At the GGA-PBEsol level, ordered CdI₁.₅Cl₁.₅ in C2 (ε_biax = +1% in the (001) plane) shows a strain energy per atom of 0.172 meV per atom and a mean biaxial stress (tension positive) of 0.065 GPa.
At the MACE-MPA-0 (machine-learned potential) level, RbCeS₂ in R3̄m (uniaxial strain ε = -1.2% along [11̄00]) shows a strain energy per atom of 0.726 meV per atom and a uniaxial normal stress (compression negative) of -0.643 GPa.